Computed values

| crystal | functional | shear modulus (Hill average) [GPa] | Young's modulus (Hill average) [GPa] | elastic constant C11 [GPa] | elastic constant C12 [GPa] | elastic constant C13 [GPa] | elastic constant C33 [GPa] | measured |
|---|---|---|---|---|---|---|---|---|
| beta-tin nitride | PET-OMat-S (machine-learned potential) | 30.44 | 83.61 | 149.0 | 98.80 | 65.03 | 241.2 | Sn3N4 (γ, spinel, Fd-3m): shear modulus 64 GPa (nanoindentation) |